Calculated properties

bare NiAl(110) versus methylated amorphous SiO2 (a model of SiOCH), with 2.8 Si-CH3 and 1.4 OH per nm², initial uptake of bis(ethylcyclopentadienyl)ruthenium with no inhibitor, 10 Pa precursor partial pressure / transition-state theory on r²SCAN+rVV10 (no better than guessing on published processes) (remark: this method missed its lab check on sticking probabilities; first steps on ideal surfaces, not a film's selectivity; one patch of a glass that a learned potential made; the slab may have a lower form; this approach missed its lab check on selectivity; uptake on NiAl(110) may be too high; uptake on SiOCH may be too high) / log₁₀ of the uptake selectivity ratio, NiAl(110) over SiOCH, at 250 °C: 16.5 / log₁₀ of the uptake selectivity ratio, NiAl(110) over SiOCH, at 350 °C: 13.2